Calculations on trigonal iridium ditelluride with DFT-PBE yield a density of states within about 0.2 eV of the Fermi level of 0.590 states/eV per atom and a mean Fermi velocity of 5.786 10⁵ m/s.

With DFT-PBE, we obtain for a (11-20) slab of rhombohedral NiZnSe2 [R-3m, no. 166] (7.2 Å film) a surface energy of 0.5 J/m².

With DFT-r2SCAN, we obtain for triclinic Cd6S5Te [P1, no. 1] a volume of 27 Å³ per atom.

With DFT-r2SCAN, we obtain for a (100) slab of monoclinic In6Al [C2/m, no. 12] (11.7 Å film) a surface energy of 0.4 J/m².

Calculations on monoclinic In3Se2S [Cm, no. 8] with PET-OMat-S+D3(BJ) (machine-learned potential) yield a lowest optical phonon at the zone centre (negative if imaginary) of 35.25 cm⁻¹.

Calculations on a P_Se center in tetragonal K2Se (potassium selenide) [I4/mmm, no. 139] (under +1.5% of biaxial strain in the (001) plane, 1 in 8) with BLYP+D3(BJ) yield a net spin moment of the cell of 1 μB and a largest spin moment on one atom of 0.741 μB.

With EAM (force field), we obtain for CoNi2Al2 [Imm2] (remark: doubtful: it relaxed to a cell whose proportions differ from the given one's by over 8%) a shear modulus (Hill average) of 71.86 GPa and a Young's modulus (Hill average) of 189.9 GPa.

With WC, we obtain for a (0001) slab of A-gadolinium(III) oxide (11.9 Å film) a largest spin moment on one atom of 6.889 μB.

With PET-OMAD-S (machine-learned potential), we obtain for orthorhombic WSnS4 [Imma, no. 74] a volume of 22 Å³ per atom.

Calculations on a (100) slab of tetragonal KAuCl4 (potassium gold(III) chloride) [I4/mcm, no. 140] (10.6 Å film) with DFT (LDA) yield a surface energy of 0.2 J/m².

Calculations on the (11-20) surface of Ga4AlAs5 [Cm] (6.0 Å film) with MS2 (remark: doubtful: it includes the strain energy of another functional's geometry) yield a surface energy of 0.8 J/m².

With optB86b-vdW, we obtain for a (110)-oriented slab of PdZnAl (about 8 Å thick, with Ag for the outermost Zn) a density of states within about 0.2 eV of the Fermi level of 0.422 states/eV per atom.

With WC, we obtain for the (010) surface of ZrTiNbN3 [Imm2] (6.6 Å film) a work function of 2.6 eV.

Calculations on monoclinic W2MoSi6 [C2/m, no. 12] with DFT-PBE yield a lattice constant a of 12.05 Å, a lattice constant b of 4.563 Å, a lattice constant c of 4.547 Å, a density of 8.548 g/cm³, a mean distance to the nearest neighbour of 2.606 Å and a β of the conventional cell of 100.7 °.

Calculations on trigonal Sn3CSi12 [P3m1, no. 156] with GFN1-xTB (tight binding) yield a volume of 21 Å³ per atom.

With DFT (LDA), we obtain for a (11-20) slab of trigonal Ge2SbAuTe5 [P3m1, no. 156] (4.2 Å film) a calculated smallest direct gap of 0.439 eV.